Simulation summary

compound; case; functional; remark; E(0/-1) − EV, with EV of amorphous La₂O₃ [eV]; depth of the (0/-1) defect level below the conduction band edge of amorphous La₂O₃ [eV]; E(0/-1) − EV, with EV of amorphous SiO₂ [eV]; depth of the (0/-1) defect level below the conduction band edge of amorphous SiO₂ [eV]
interstitial H near the a-La₂O₃/a-SiO₂ interface; d = 3.0 Å from interface 2 into a-La₂O₃, first shell: 1 La / 1 O (charge +1), 3 La (charge -1); HSE06; "one site in one model; a metastable level; the H stays a proton, with its electrons on the stack's own atoms; not converged with the cell's size; its depth differs with its charge; this method missed its lab check"; 1.58; 3.15; 3.69; 3.78